Within transition-state theory on optB88-vdW//r²SCAN+rVV10, the reaction O-H* + Hf(NMe2)4 → O-Hf(NMe2)3* + HNMe2 (Hf(NMe2)4 = tetrakis(dimethylamido)hafnium) at a full inhibitor layer of benzotriazole (bound by benzotriazole + OH* → C6H4N3* + H2O; 2.1 per nm²), less one molecule per cell, on non-crystalline SiO2 with 4.1 surface OH groups per square nanometer (1.45 nm² periodic slab, gas held at 10 Pa) (remark: not checked against measurements; one patch of a glass that a learned potential made; the reference layer relaxed to a lower form; the slab has a lower form; with estimated vibrations) is found to have a log₁₀ of the net reaction rate per surface site (s⁻¹) at 150 °C, side reactions ignored of 4.0, a log₁₀ of the net reaction rate per surface site (s⁻¹) at 250 °C, side reactions ignored of 2.9 and a log₁₀ of the net reaction rate per surface site (s⁻¹) at 350 °C, side reactions ignored of 1.9.

Within transition-state theory on optB88-vdW//r²SCAN+rVV10, the reaction [C4H10N]H* + Ru(EtCp)2 → [C4H10N]Ru(EtCp)* + EtCpH (Ru(EtCp)2 = bis(ethylcyclopentadienyl)ruthenium) at a full inhibitor layer of butylamine (bound by BuNH2 → C4H11N*; 1.7 per nm²) on a-Si3N4 with 4.3 NH2/nm² and 4.3 NH/nm² (1.16 nm² periodic slab, gas held at 10 Pa) (remark: not checked against measurements; a spectator ligand has slipped on or left its metal; an unconfirmed saddle; its edge-sharing tetrahedra may be unusually reactive; one patch of a glass that a learned potential made; other bonds change too; the slab has a lower form; with estimated vibrations) is found to have a log₁₀ of the net reaction rate per surface site (s⁻¹) at 150 °C, side reactions ignored of -26.5, a log₁₀ of the net reaction rate per surface site (s⁻¹) at 250 °C, side reactions ignored of -21.0 and a log₁₀ of the net reaction rate per surface site (s⁻¹) at 350 °C, side reactions ignored of -17.8.

The reaction SiH2(NEt2)2 → SiH(NEt2)2* + H* (SiH2(NEt2)2 = bis(diethylamino)silane) at a full inhibitor layer of butanethiol (bound by BuSH → C4H9* + S* + ½ H2; 2.7 per nm²), less one molecule per cell, on clean W(110) surface (1.48 nm² periodic slab, gas held at 10 Pa) was studied in transition-state theory on optB88-vdW//r²SCAN+rVV10 (remark: not checked against measurements; an unconfirmed saddle; assumes that the H is carried off; with estimated vibrations), where its log₁₀ of the net reaction rate per surface site (s⁻¹) at 150 °C, side reactions ignored equals 4.3, its log₁₀ of the net reaction rate per surface site (s⁻¹) at 250 °C, side reactions ignored equals 4.2 and its log₁₀ of the net reaction rate per surface site (s⁻¹) at 350 °C, side reactions ignored equals 4.2.

The reaction MoOCl4 → MoCl4* + O* on Ru(0001), with a quarter layer of O in hcp hollows (2×2) (1.01 nm² cell, gas at 10 Pa) was studied in transition-state theory on optB88-vdW//r²SCAN+rVV10 (remark: r2SCAN+rVV10 missed its lab check on sticking probabilities; a higher saddle may lie on the way; the product can fall back, so it assumes a further step that takes 1 s; with estimated vibrations), where its log₁₀ of the net reaction rate per surface site (s⁻¹) at 150 °C, side reactions ignored equals -3.4, its log₁₀ of the net reaction rate per surface site (s⁻¹) at 250 °C, side reactions ignored equals -2.6, its log₁₀ of the net reaction rate per surface site (s⁻¹) at 350 °C, side reactions ignored equals -2.0 and its log₁₀ of the net reaction rate per surface site (s⁻¹) at 450 °C, side reactions ignored equals -1.7.

Within transition-state theory on r²SCAN+rVV10, the reaction OH* + PhSH → SPh* + H2O (PhSH = benzenethiol) on non-crystalline Al2O3 with 7.2 surface OH groups per square nanometer (1.11 nm² periodic slab, gas held at 10 Pa) (remark: this method missed its lab check on sticking probabilities; a lower path may exist; one patch of a glass that a learned potential made; the slab has a lower form) is found to have a log₁₀ of the net reaction rate per surface site (s⁻¹) at 150 °C, side reactions ignored of 0.0, a log₁₀ of the net reaction rate per surface site (s⁻¹) at 250 °C, side reactions ignored of -0.4, a log₁₀ of the net reaction rate per surface site (s⁻¹) at 350 °C, side reactions ignored of -0.7 and a log₁₀ of the net reaction rate per surface site (s⁻¹) at 450 °C, side reactions ignored of -0.9.

Within transition-state theory on rev-vdW-DF2//r²SCAN+rVV10, the reaction O-H* + HfCp2Cl2 → O-Hf(C5H5)Cl2* + CpH (HfCp2Cl2 = dichlorobis(cyclopentadienyl)hafnium) at a full inhibitor layer of bis(dimethylamino)dimethylsilane (bound by SiMe2(NMe2)2 + H* → SiC4H12N* + C2H7N; 1.7 per nm²) on non-crystalline HfO2 with 6.7 surface OH groups per square nanometer (1.19 nm² periodic slab, gas held at 10 Pa) (remark: not checked against measurements; from a constrained structure, not a true saddle; includes a rearrangement of the surface; one patch of a glass that a learned potential made; with estimated vibrations) is found to have a log₁₀ of the net reaction rate per surface site (s⁻¹) at 150 °C, side reactions ignored of -26.7, a log₁₀ of the net reaction rate per surface site (s⁻¹) at 250 °C, side reactions ignored of -22.0 and a log₁₀ of the net reaction rate per surface site (s⁻¹) at 350 °C, side reactions ignored of -18.8.

The reaction MoOCl4 → MoOCl3* + Cl* at a full inhibitor layer of acetylacetone (enol) (bound by Hacac → C5H7O2* + ½ H2; 3.3 per nm²) on clean Mo(110) surface (1.54 nm² periodic slab, gas held at 10 Pa) was studied in transition-state theory on rev-vdW-DF2//r²SCAN+rVV10 (remark: not checked against measurements; a product has no bond to the surface, and might desorb; an unconfirmed saddle; each molecule is taken to wait as the bound ion; the adsorbed precursor is ionized, so this holds only at about one per cell; the product can fall back, so it assumes a further step that takes 1 s; with estimated vibrations), where its log₁₀ of the net reaction rate per surface site (s⁻¹) at 250 °C, side reactions ignored equals -4.3, its log₁₀ of the net reaction rate per surface site (s⁻¹) at 400 °C, side reactions ignored equals -4.5 and its log₁₀ of the net reaction rate per surface site (s⁻¹) at 550 °C, side reactions ignored equals -6.1.

The reaction [C2H3O2]* + HfI4 → I* + [C2H3O2]HfI3* at a full inhibitor layer of acetic acid (bound by AcOH → C2H3O2* + ½ H2; 6.7 per nm²), less one molecule per cell, on clean Cu(111) surface (1.48 nm² periodic slab, gas held at 10 Pa) was studied in transition-state theory on rev-vdW-DF2//r²SCAN+rVV10 (remark: not checked against measurements; from a constrained structure, not a true saddle; the top may be a constrained point on the way into the layer; with estimated vibrations), where its log₁₀ of the net reaction rate per surface site (s⁻¹) at 150 °C, side reactions ignored equals -4.4, its log₁₀ of the net reaction rate per surface site (s⁻¹) at 250 °C, side reactions ignored equals -3.5 and its log₁₀ of the net reaction rate per surface site (s⁻¹) at 350 °C, side reactions ignored equals -2.9.

The reaction RuCp2 → C10H9Ru* + H* (by C-H scission, with the H going to the surface's N; RuCp2 = bis(cyclopentadienyl)ruthenium) at a full inhibitor layer of acetylacetone (enol) (bound by Hacac → C5H7O2* + ½ H2; 3.4 per nm²) on TiN (100), bare (1.78 nm² periodic slab, gas held at 10 Pa) was studied in transition-state theory on rev-vdW-DF2//r²SCAN+rVV10 (remark: not checked against measurements; from a constrained structure, not a true saddle; the final products' energy is unknown; with estimated vibrations), where its log₁₀ of the net reaction rate per surface site (s⁻¹) at 150 °C, side reactions ignored equals -60.7, its log₁₀ of the net reaction rate per surface site (s⁻¹) at 250 °C, side reactions ignored equals -49.0 and its log₁₀ of the net reaction rate per surface site (s⁻¹) at 350 °C, side reactions ignored equals -41.1.